Simulation summary

| Formula | Symmetry | System | Functional | Remark | Result | measured |
|---|---|---|---|---|---|---|
| defect chalcopyrite ZnGa2Se4 | - | +2% (001) biaxial strain | PBE | - | cell length a 5.742 Å; length of lattice vector c 10.86 Å; volumetric mass density 4.829 g/cm^3; average nearest-neighbor distance ⟨d_NN⟩ 2.466 Å; d_min(Zn–first shell) 2.515 Å; distance from zinc to the furthest atom in its first coordination sphere 2.515 Å | unstrained ZnGa2Se4 (defect chalcopyrite, I-4): density 5.21 g/cm³ (structure type marked uncertain); unstrained ZnGa2Se4 (thiogallate, I-4): a = 5.496, c = 10.99 Å |
| vacancy-ordered double perovskite Rb2TeCl6 | Fm-3m | - | revPBE+D3(BJ) | - | static dielectric constant ε_0 7.7 | - |
| orthorhombic PbSiGe2 | Pmm2 | uniaxial strain ∥ [100]: +4.5%, transverse dimensions constant | PBE | - | average nearest-neighbor distance ⟨d_NN⟩ 2.594 Å; d_min(Pb–first shell) 2.703 Å; distance from lead to the furthest atom in its first coordination sphere 2.765 Å | - |
| monoclinic PdCo3Ge2Si2 | Pm | - | PBE | - | volumetric mass density 7.550 g/cm^3; average nearest-neighbor distance ⟨d_NN⟩ 2.330 Å; cell length a 5.358 Å; cell length b 3.244 Å; length of lattice vector c 6.132 Å; conventional unit-cell parameter β 90.89 deg | - |
| trigonal PbGeCO | P3m1 | - | LAK | doubtful: it includes the strain energy of another functional's geometry | heat of formation -0.13 eV per atom | - |
| cubic VPd3 | Pm-3m | - | SCAN | - | average DOS within approximately ±0.2 eV of the Fermi level 1.161 states/eV per atom; average electron speed at the Fermi level 2.456 10⁵ m/s; spin polarization near the Fermi level 82.61 %; maximum spin magnetic moment on a single atom 1.618 μ_B | - |
| trigonal YAl2N3 | P-3m1 | - | optB88-vdW | doubtful: it includes the strain energy of another functional's geometry | heat of formation -1.42 eV per atom | - |
| orthorhombic Ba2SrZrTi2O9 | Cmmm | - | PBE | doubtful | directional harmonic mean hole mass ⟨1/m_h*⟩⁻¹ 1.256 m_e | - |
| Sr2PbZrO6 | Fm-3m | at 7.5 GPa | r2SCAN | - | calculated E_g^dir 3.757 eV | - |
| cubic ZrO2 | Fm-3m | at 6 GPa | PBE | - | lowest optical-branch frequency at the BZ center (negative for an imaginary mode) 247.3 cm^-1; mean electronic dielectric constant ε_∞ 5.782; directionally averaged long-wavelength refractive index 2.405; birefringence Δn (n_e − n_o) 0.000 | ZrO2 (cubic, Fm-3m) at ambient pressure: electronic permittivity 4.8, refractive index 2.15 (single crystal, at 589 nm); ZrO2 (phase not stated) at ambient pressure: size of the birefringence 0.07 |
| trigonal Cd2Hg2S3Te | P3m1 | - | Stillinger-Weber (force field) | - | elastic tensor component C44 23.61 GPa | - |
| trigonal Ge2Sc2Te5 | P-3m1 | -1% (0001) biaxial strain | HSE06 | - | calculated bandgap 0.93 eV | - |
| monoclinic TaVSi4 | P2 | +2% (001) biaxial strain | LDA | doubtful | elastic strain energy 15.18 meV per atom | - |
| GeSnS2Se2 | - | 2D sheet, constrained to the ZrSnS2Se2 lattice | PBEsol | - | lowest optical-branch frequency at the BZ center (negative for an imaginary mode) 70.50 cm^-1 | - |
| rhombohedral AgBiO2 | R-3m | +1% (0001) biaxial strain | PBE+D3(BJ) | - | electron band mass 0.44 m_e | - |
| Fe2Co2PtNi3 | P4mm | - | MACE-MPA-0 (machine-learned potential) | - | V/N 11.9 Å³/atom | - |